DFT results

hydrolysis of the Si–Ge bond in the SiGe cluster model Si(OH)3-Ge(GeH3)3 by H2O in aqueous solution, associative pathway in pure water, 3 extra explicit H2O by ωB97M-V/C-PCM//B3LYP-D4 (remark: this method missed its lab check) -> ΔG(isolated reactants → IM3) at 25 °C (bond broken and new group on the center in IM3) 43.7 kJ mol⁻¹, ΔG(isolated reactants → H-transfer TS4) at 25 °C 37.5 kJ mol⁻¹, free energy of the product complex with respect to the isolated reactants at 25 °C -59.8 kJ mol⁻¹
Si–N bond cleavage by aqueous HF2⁻ in the silicon nitride cluster model Si(NHSiH3)2(NH2)-NHSiH3, 3 additional explicit water molecules, 1 M etchant, associative mechanism by ωB97M-V/SMD//B3LYP-D4 (remark: this method missed its lab check) -> free energy of adduct intermediate IM3 with respect to the isolated reactants at 25 °C 45.0 kJ mol⁻¹, free energy of the adduct INT4 relative to the isolated reactants at 25 °C 10.2 kJ mol⁻¹
Si–O bond cleavage in SiF3-OAl(OH)2(H2O) (aluminum silicate cluster model) by OH⁻ in aqueous solution, 3 additional explicit water molecules, 1 M etchant, associative mechanism by LC-ωPBE-D3(BJ)/SMD//B3LYP-D4 (remark: this method missed its lab check; includes the metal's uptake of water; the metal may hold too few waters; forms with a further bridge, which can be much lower, were left out) -> free energy of adduct intermediate IM3 with respect to the isolated reactants at 25 °C -66.8 kJ mol⁻¹, free energy of the product complex with respect to the isolated reactants at 25 °C -60.8 kJ mol⁻¹